First-principles data

RPBE run on B on an interstitial site at the (211) twin boundary in C11b-structured MoSi2, 1 solute atom per 0.85 nm² (remark: not checked against measurements) finished: ground-state-site segregation energy from an interstitial site in bulk MoSi2 (negative if energetically favourable) = -1.26 eV
GGA-PBEsol run on H interstitial at the coincidence-site-lattice interface between tetragonal MoSi2(110) and N-terminated TiN(111), one solute per 0.71 nm² of interface, lattice-matched at 4:9 surface cells with a 0.1° twist, mismatch strain of 0.9% and 0.6% taken up by TiN (remark: not checked against measurements; an idealized interface, with no sites tried inside the TiN) finished: ground-state-site segregation energy from an interstitial site in bulk MoSi2 (negative if energetically favourable) = -1.37 eV